Simulation summary

r2SCAN+SOC predicts that the (10-11) surface of Ir-Pd-Sn compound IrPd2Sn4 (R-3m, rhombohedral) (10.8 Å thick) has a work function φ of 4.36 eV. r2SCAN+rVV10 predicts that a sheet of TiVSnS6 (R3) (2 layers) (remark: doubtful: the cells may differ in a second way, such as a distortion that only some of them made, so their differences needn't come from the stated change) has a work function φ of 5.93 eV. mBEEF gives a (10-10) film of Ca2RhZn3 (about 9 Å thick (on the ordered crystal's own axes)) a work function φ of 2.72 eV. r2SCAN+SOC predicts that the (110) surface of MgScZr2 (P4mm) (6.7 Å film) has a work function φ of 3.50 eV. HSE06 predicts that the (100) surface of Sr-Co-Ga compound SrCo2Ga5 (Immm, orthorhombic) (4.0 Å thick) has a work function φ of 3.21 eV. r2SCAN+rVV10 predicts that the (101) surface of Ru-Ni-Ga compound RuNi2Ga3 (P4/mmm, tetragonal) (8.4 Å thick) has a work function φ of 4.65 eV. HSE06 gives a (100)-oriented film of CaIrP (calcium iridium phosphide) (≈8-Å-thick layer with the outermost Ca substituted by Ba, indices in the ordered crystal's lattice basis) (remark: doubtful) a work function φ of 2.89 eV. optPBE-vdW gives the (10-10) surface of Ni6Cu3Sn2Sb (nickel copper tin antimonide) (P-3m1, trigonal) (10.8 Å thick) a work function φ of 4.76 eV. HISS predicts that a (100)-oriented film of Nb-Mo-Al compound NbMo2Al8 (≈14-Å-thick layer with the outermost Al substituted by Ti, indices in the ordered crystal's lattice basis) has a work function φ of 3.56 eV. r²SCAN gives the (10-11) surface of Ta6Ru7 (R-3m) (13.1 Å film) a work function φ of 4.15 eV. HSE12 predicts that the (111) surface of Hf2Rh6C (hafnium rhodium carbide) (Fm-3m, cubic) (9.2 Å thick) has a work function φ of 5.17 eV. r2SCAN+SOC gives the (100) surface of LaYBC2 (I4mm) (11.2 Å film) (remark: doubtful: the cells may differ in a second way, such as a distortion that only some of them made, so their differences needn't come from the stated change) a work function φ of 3.61 eV. HSE06 predicts that the (101) surface of Ta-Fe-Pt compound Ta4FePt (P4/mcc, tetragonal) (7.9 Å thick) has a work function φ of 4.34 eV. r²SCAN predicts that the (0001) surface of Mg-In compound Mg2In7 (P-31m, trigonal) (7.3 Å thick) (remark: doubtful: the k-mesh, or the interpolation on it, may be too coarse) has a work function φ of 4.28 eV. HSE06 gives the (100) surface of Pt-In compound Pt3In (I4/mmm, tetragonal) (8.1 Å thick) a work function φ of 5.03 eV. r²SCAN predicts that the (001) beta-Mn-type Mo3Al2C surface (6.8 Å thick) has a work function φ of 4.31 eV.